Calculated properties

tetragonal Mg-Ti-Au compound MgTi2Au3 (P4/mmm, no. 123); HSE06; energy of formation -0.46 eV per atom
tetragonal ordered LiSn0.5Ge0.5S2 (I-42m, no. 121); OFR2; hole mass (harmonic mean over directions) 1.044 m_e
orthorhombic La-Au-Zn-Al compound LaAuZn2Al (Imm2, no. 44); PBEsol; lowest optical phonon at the zone centre (negative if imaginary) 63.74 cm⁻¹; electron-phonon coupling constant λ 0.617; electrons' mean free path at 300 K 4.409 nm
monoclinic ordered BeZn2STe1.5Se0.5 (C2, no. 5); r2SCAN+D3(BJ); mean electron mass 0.21 electron masses
cubic nickel aluminum arsenide (NiAlAs) (F-43m, no. 216); LDA; bulk modulus 138 GPa
monoclinic Hg2CdS2Se (C2, no. 5); HLE17; mean electron mass 0.36 electron masses
tetragonal In2MgGeN4 (I-42m, no. 121); r2SCAN (remark: without LO-TO splitting); top optical phonon 694 cm⁻¹
tetragonal ordered Ta1.5Nb0.5W (P4/mmm, no. 123); PBEsol; volume 16.9 Å³ per atom
Sc3Pd2Ni (P4/mmm), -2% uniaxial strain along [110]; PBEsol (remark: without LO-TO splitting); top optical phonon 246 cm⁻¹
rhombohedral calcium zirconium phosphide (CaZrP2) (R-3m, no. 166); HSE06 (remark: doubtful: it includes the strain energy of another functional's geometry); energy of formation -1.42 eV per atom
trigonal ordered In0.25Al0.75P (P3m1, no. 156); SG4; lowest optical phonon at the zone centre (negative if imaginary) 51.72 cm⁻¹
tetragonal Ga2BAs3 (I-4m2, no. 119), +3% biaxial (001) strain at constant perpendicular cell length; HSE06; calculated smallest direct gap 1.155 eV
triclinic H2InCl5 (P1, no. 1); rVV10; energy of formation -0.86 eV per atom
orthorhombic BiSbO3 (Pna21, no. 33), uniaxial strain ε = -3% along [100]; r2SCAN; energy relative to the unstrained cell 3.459 meV/atom; uniaxial stress, positive in tension -1.989 GPa
trigonal BiSCl (P3m1, no. 156), using the BiSBr cell parameters; RS-DDH+SOC; calculated smallest direct gap 2.074 eV [experiment: unstrained BiSCl (SbSI type, Pnma): band gap 1.89 eV]
tetragonal Ta-Zn-Al compound TaZnAl2 (I-4m2, no. 119); PET-OMat-S (machine-learned potential); shear modulus (Hill average) 81.13 GPa; Young's modulus (Hill average) 198.8 GPa; elastic constant C11 199.7 GPa; elastic constant C12 126.2 GPa; elastic constant C13 58.77 GPa; elastic constant C33 206.4 GPa